Simulation summary

Calculations on the ligand transfer F* + SiCl4 → Cl* + SiFCl3, which hands Cl to a top Si atom (originally bonded to 3 N and 1 F) on β-Si3N4(0001) with 6.0 F and 6.0 NH per nm² (1.50 nm² cell) with transition-state theory on RPBE//r2SCAN+rVV10 (remark: r2SCAN+rVV10 missed its lab check on barriers) yield a log10 of the rate of crossing the barrier in s⁻¹ (from the gas at 1 Torr, per free site, 150 °C) of -37.6, a log10 of the rate of crossing the barrier in s⁻¹ (from the gas at 1 Torr, per free site, 250 °C) of -30.2 and a log10 of the rate of crossing the barrier in s⁻¹ (from the gas at 1 Torr, per free site, 350 °C) of -25.2.

Calculations on the reaction CH3CH(CH3)NC(CH3)NC(CH3)CH3* → CH3CH(CH3)NC(CH3)NC(CH2)CH3* + H* on Ni-terminated δ-Ni2Si(100) (axes b < a < c) with harmonic transition-state theory on optB88-vdW//rev-vdW-DF2 (remark: the same calculation in rev-vdW-DF2 missed its lab check on barriers) yield a log10 of the forward rate constant in s⁻¹ (200 °C) of 6.8, a log10 of the forward rate constant in s⁻¹ (300 °C) of 7.8, a log10 of the forward rate constant in s⁻¹ (400 °C) of 8.5, a log10 of the backward rate constant in s⁻¹ (300 °C, per site at unit coverages) of 7.3 and a log10 of the reaction probability per collision from the gas (300 °C) of 0.0.

With r2SCAN on r2SCAN+rVV10 geometries, we obtain for Nb in place of Ti at the 180° domain wall on (100) in tetragonal PbTiO3 (with a and b clamped to SrTiO3, charge +1, defect at (0.5, 0.5, 0.5) of the non-polar parent's cell, one defect per 145 Å² of wall, wall moving held flat) (remark: not checked against measurements) a barrier for the same area of wall without the defect of 0.783 eV.

Calculations on an In atom (bonded to 6 O at 2.07 to 2.42 Å) in amorphous multicomponent oxide with In, Ga and Zn cations in a mole ratio of 2:1:1 (quenched, defect-free, sample ID 6) with HSE06 on r2SCAN geometries (remark: such values missed their lab check, which had only other elements; a learned potential made the glass) yield a quadrupole coupling C_Q of ¹¹⁵In of 321 MHz.

With PBEsol on HSE06 geometries, we obtain for Ni_{In} in cubic diindium trioxide (charge -1, spin 1, on the In site with 6 O at a mean 2.18 Å, about S6 symmetry, nucleus: Ni with 6 O at 2.15 Å, part of the defect and with the most spin) (remark: transition-metal guests' couplings missed their lab check; the orbital term is left out, and may be large) an axial ⁶¹Ni hyperfine coupling b (A∥ = a + 2b) of 3.12 MHz.

Calculations on the homogeneous gas-phase protolytic reaction between SiH₃N(CH₃)₂ and HCl producing SiH₃Cl and HN(CH₃)₂ with PW6B95-D3(BJ)//ωB97X-D3(BJ) yield a reaction enthalpy at 298 K of -42.2 kJ/mol.

With ωB97M-V//ωB97X-D3(BJ), we obtain for the gas-phase ion-pair formation e⁻ + C2F5CH2OH → CF3CFCH2OH⁺ (rearranged) + F⁻ + e⁻ (parent molecule: 2,2,3,3,3-pentafluoro-1-propanol) (remark: not checked against measurements) a thermochemical threshold energy at 0 K of 9.95 eV.

Calculations on gaseous RuOCl2⁺ (doublet, cation of: dichlorooxoruthenium) with ωB97X-D3(BJ) yield a harmonic wavenumber (mode 1 of 6 in ascending order) of 100 cm-1, a harmonic wavenumber (mode 2 of 6 in ascending order) of 123 cm-1, a harmonic wavenumber (mode 3 of 6 in ascending order) of 221 cm-1, a harmonic wavenumber (mode 4 of 6 in ascending order) of 476 cm-1, a harmonic wavenumber (mode 5 of 6 in ascending order) of 519 cm-1 and a harmonic wavenumber (mode 6 of 6 in ascending order) of 1163 cm-1.